Calculated properties

## La2PbTiO6 (R3, #146)
r2SCANh results
strong-absorption edge at α = 10 × 10⁴ cm⁻¹: 3.709 eV
reflectance R at λ = 589 nm: 15.83 %
RI at 589 nm: 2.321
optical constant k at λ = 589 nm: 0.000
RI at 193 nm: 2.352
optical constant k at λ = 193 nm: 1.158

## SiGeC2 (P3m1, #156), pressure: 2 GPa
HSE06 results
change in cell volume: -0.929 %

## NiF2 (Pa-3, #205), lattice fixed to that of PdF2
HSE06 results
largest on-site spin moment: 1.837 Bohr magnetons
experiment: unstrained NiF2 (rutile, P42/mnm): ordered moment 2 μB (for Ni)

## L12 FePt3, -0.8% equibiaxial strain in (001)
SCAN+rVV10 results
remark: not the ground state
N(E) within ~0.2 eV of E_F: 0.806 states/eV per atom
average Fermi velocity: 4.253 10⁵ m/s
near-E_F spin polarization: -20.27 %
largest on-site spin moment: 3.499 Bohr magnetons
ΔE vs. the undeformed cell: 2.289 meV/atom
mean in-plane normal stress in the tension-positive convention: -3.092 GPa
experiment: unstrained FePt3 (Pm-3m): ordered moment 3.3 μB (for Fe)